Simulation summary

formula	symmetry	case	measured	method	remark	result
HfOs	Pm-3m	-	a = 3.239 Å (CsCl type)	DFT (r2SCAN)	-	unit-cell edge length a 3.244 Å
bare TiN(100)	-	reaction [C2H2N3]* + Ru(tmm)(CO)3 → [C2H2N3]Ru(tmm)(CO)2* + CO (Ru(tmm)(CO)3 = tricarbonyl(trimethylenemethane)ruthenium) at a full inhibitor layer of 1,2,4-triazole (bound by triazole → C2H2N3* + ½ H2; 5.6 per nm²), 1.78 nm² cell, gas at 10 Pa	-	transition-state theory on r²SCAN+rVV10	not checked against measurements; its electronic state is in doubt; with estimated vibrations	Arrhenius parameter E_a for the rate constant from the adsorbed state at 250 °C 1.23 eV; log10 of the first-order pre-exponential factor for reaction of the adsorbed species in s⁻¹ at 250 °C 11.3; lg(k/s⁻¹) for the reaction starting from the adsorbed state, 250 °C -0.6; log10 of the reverse rate constant in s⁻¹ at 250 °C 7.9; log10 of the reaction probability per surface collision at 250 °C -12.9